DFT results

Task: estimate the r2SCAN+rVV10 result for the (112) facet of NaBr₂Cl (Pnma).
Answer: surface formation energy 0.18 J m-2

Q: What does r2SCAN+rVV10 with independent particles and HSE06's gap give for Zn₇Al₂O₁₄H₁₄Br₆F₄ (P-1)?
A: The spread in the absorption edge across light polarizations is 2.99 eV, the ion-clamped dielectric constant within the independent-particle approximation (IPA) is 3.65 and the theoretical maximum solar cell efficiency for a film 500 nm thick is 6.1 %.